Simulation summary

## monoclinic Li$_2$In$_2$W$_3$TeO$_{16}$ (P2)
r²SCAN results
shear modulus: 54 GPa
elastic modulus: 141 GPa

## (0001)-oriented rhombohedral Cd$_2$Sn$_3$S$_8$ surface (R$\bar{3}$m)
r2SCAN+rVV10 results
semilocal IP: 6.72 eV
semi-local DFT electron affinity (EA): 5.62 eV

## ZrIr3B4 (P63/m)
r²SCAN results
V/N: 11.0 A^3/atom

## orthorhombic Ti$_6$Si$_8$SbSe (Imm2)
r²SCAN results
magnetic moment per atom: 0.00 μ_B/atom

## V2Si2O8(OH)2·H2O (P-1), (110) surface
r2SCAN+U+rVV10 results
surface formation energy: 0.23 J m-2

## trigonal Tl$_2$Zr$_8$N$_7$ (P$\bar{3}$m1)
r2SCAN+rVV10 results
ΔH$_f$: -1.66 eV/atom

## monoclinic Al$_2$Ge$_5$O$_{13}$ (P2/m)
the Wannier-Mott model (on r2SCAN's masses and permittivity) results
remark: by the Wannier-Mott model
calculated exciton binding energy E$_b$ accounted for in the optical band gap: 0.30 eV

## cubic CuPS (P2$_1$3)
HSE results
calculated band gap: 0.00 eV

## trigonal Y$_2$CF$_2$ (P$\bar{3}$m1)
r²SCAN results
magnetic moment per atom: 0.00 μ_B/atom

## rhombohedral ordered ScGa$_{0.5}$Al$_{0.5}$S$_3$ (R3m)
HSE06+D3 results
ΔH$_f$: -1.59 eV/atom

## tetragonal NaHg$_2$AlO$_4$ (P$\bar{4}$2$_1$c)
r2SCAN+rVV10 results
ΔH$_f$: -1.56 eV/atom

## monoclinic TiRh$_3$Al$_2$ (C2/m)
r²SCAN results
V/N: 13.8 A^3/atom

## (001)-oriented tetragonal Re$_5$B$_2$P surface (I4/mcm)
r²SCAN results
surface formation energy: 2.84 J m-2

## monoclinic Ba$_2$Al(PO$_4$)$_2$(OH) (P2$_1$/m)
HSE results
calculated lowest direct bandgap: 7.13 eV

## (001)-oriented monoclinic Lu$_2$Hf$_3$ surface (P2/m)
r²SCAN results
surface formation energy: 1.11 J m-2

## Ta2SnN (P-3m1)
r²SCAN results
ΔH$_f$: -0.53 eV/atom

## tetragonal FePd$_5$Pt$_4$Cu$_2$ (P4/mmm)
r²SCAN results
magnetic moment per atom: 0.00 μ_B/atom

## rutile MoO2 (P42/mnm)
r2SCAN+U results
shear modulus: 100 GPa
elastic modulus: 263 GPa

## orthorhombic ScZr$_3$C$_3$O (Amm2)
r²SCAN results
shear modulus: 160 GPa
elastic modulus: 384 GPa

## cubic Cs$_2$AgLuCl$_6$ (Fm$\bar{3}$m)
r2SCAN+rVV10 results
ΔH$_f$: -2.22 eV/atom

## (110)-oriented half-Heusler TiIrAs surface
r²SCAN results
remark: on (110), next to Ir and Ti
r²SCAN barrier height ΔE‡ for dissociating adsorbed H$_2$: 0.10 eV
E$_{TS}$ for H$_2$ dissociation in r2SCAN: -0.26 eV
E$_{ads}$(dissociated H$_2$, adjacent fragments, r2SCAN): -1.29 eV

## Sc3Cu5 (P4/mmm), (110) surface
GGA-PBEsol results
electron work function: 3.88 eV

## CsCl-type HfCo
r²SCAN results
energy relative to competing phases: -169 meV/atom
density of states at the Fermi level: 0.38 per eV per atom

## KF (Fm-3m)
r²SCAN results
magnetic moment per atom: 0.00 μ_B/atom

## HfTiRh2 (I4/mmm)
the RPA on formation and cohesion (on r2SCAN's orbitals) results
remark: from hcp Ti
ΔE$_f$^RPA: -0.79 eV/atom

## orthorhombic BaVO$_3$Cl (Pnma)
r2SCAN+rVV10 results
magnetic moment per atom: 0.00 μ_B/atom

## (40$\bar{4}$1)-oriented rhombohedral Zr$_4$W$_3$Re$_5$ surface (R$\bar{3}$m)
r²SCAN results
surface formation energy: 3.05 J m-2

## orthorhombic Co$_2$Th$_3$N$_5$ (Immm)
r2SCAN+rVV10 results
bulk modulus K: 214 GPa

## triclinic Y$_4$AuTa$_{11}$O$_{36}$ (P$\bar{1}$)
r2SCANh results
calculated band gap: 2.37 eV

## Mg8Al16O31 (R3m)
r²SCAN results
bulk modulus K: 190 GPa

## rhombohedral ordered PbHf$_{0.25}$Ti$_{0.75}$O$_3$ (R3m)
HSE results
calculated band gap: 3.83 eV

## Ga2Ge2O7 (C2/c), carriers: electrons
HSE results
smallest HSE06 direct gap between the first and second conduction bands near the band edge (up to 5 eV): 2.37 eV